{"compound": "WMoAl2N4", "space_group": "P3m1", "system": "(11-20) surface, 6.0 Å film", "method": "HSE06", "remark": "doubtful: it includes the strain energy of another functional's geometry", "surface energy [J m-2]": 1.5}
{"compound": "Sr2GaSbP", "space_group": "P21/m", "system": "(100) surface, 20.9 Å film", "method": "HSE06", "remark": "doubtful: it includes the strain energy of another functional's geometry", "surface energy [J m-2]": 0.3}
{"compound": "SrCaPtAl", "space_group": "R3m", "system": "(11-20) surface, 12.9 Å film", "method": "TM", "remark": "doubtful: it includes the strain energy of another functional's geometry", "surface energy [J m-2]": 0.9}
{"compound": "wurtzite-derived CdGeN₂", "system": "(010) surface plane, 10.3 Å thick", "method": "r²SCAN", "surface energy [J m-2]": 1.6}
{"compound": "Sr₂Ca₂Bi₂S", "space_group": "I4/mmm, no. 139", "system": "(100) surface plane, 12.9 Å thick", "method": "WC", "remark": "doubtful: it includes the strain energy of another functional's geometry", "surface energy [J m-2]": 0.7}
{"compound": "NiNbO₄", "space_group": "C2/m, no. 12", "system": "(100) surface plane, 11.4 Å thick", "method": "PBEsol", "remark": "doubtful", "surface energy [J m-2]": 1.6}
{"compound": "ordered Ba₀.₅Ca₀.₅F", "space_group": "R3̄m, no. 166", "system": "(112̄0) surface plane, 10.9 Å thick", "method": "SevenNet-l3i5+D3(BJ) (machine-learned potential)", "surface energy [J m-2]": 0.3}
{"compound": "ScV₂", "space_group": "I4/mmm, no. 139", "system": "(110) surface plane, 11.2 Å thick", "method": "SevenNet-l3i5 (machine-learned potential)", "surface energy [J m-2]": 1.6}
{"compound": "ZrInTe", "space_group": "I4/mmm, no. 139", "system": "(100) surface plane, 6.0 Å thick", "method": "HSE12s", "remark": "doubtful: it includes the strain energy of another functional's geometry", "surface energy [J m-2]": 1.0}
{"compound": "Ba2SbSnP", "space_group": "P21/m", "system": "(010) surface, 4.6 Å film", "method": "r²SCAN", "surface energy [J m-2]": 0.5}
{"compound": "Ti₄Nb₃", "space_group": "I4/mmm, no. 139", "system": "(110) surface plane, 4.6 Å thick", "method": "MACE-MPA-0 (machine-learned potential)", "surface energy [J m-2]": 1.8}
{"compound": "IrSbS", "space_group": "Pca2₁, no. 29", "system": "(010) surface plane, 18.1 Å thick", "method": "r²SCAN", "surface energy [J m-2]": 1.6}